| Formula | Case | Functional | Remark | Infrared intensity (per cell, field normal to the surface) [km/mol] |
|---|---|---|---|---|
| low-cristobalite SiO2(101) (single-silanol coverage: 4.9 nm⁻²) | band of the O-H stretch of hydrogen-bonded OH bonded to Si (2 modes per cell) at the reacting site after the step O-MoCl4* + N2H4 → O-MoCl3(NHNH2)* + HCl (earlier: MoCl5 binds at O-H and loses Cl as HCl), 1.6 nm² per periodic cell | r2SCAN+rVV10 | not checked against measurements; the product may have lower forms | 280 |
| β-Si3N4(0001) covered with NH2 (6.0 nm⁻²) and NH (6.0 nm⁻²) | band of the rock of NH2 bonded to Si (the 3rd highest in wavenumber of 3 such; one mode per cell) at the reacting site after the step N-HfCl(NH2)2* + NH3 → N-Hf(NH2)3* + HCl (earlier: HfCl4 binds at N-H and loses Cl as HCl, then NH3 replaces the grafted group's Cl with NH2, releasing HCl (twice)), 1.5 nm² per periodic cell | DFT-PBEsol | not checked against measurements; the product may have lower forms; less sure, as it couples to atoms that were held | 5.0 |
| otherwise H-passivated (110) surface of Si | band of the rock of CH3 bonded to Si (mixed with the wag of SiH2 bonded to C and Ge; 2 modes per cell) at the reacting site after the step SiH3CH3(g) → SiH2CH3* + H* (at two bonded surface atoms (bare Ge and bare Ge)), 1.3 nm² per periodic cell | DFT-PBEsol | not checked against measurements; the product may have lower forms | 93 |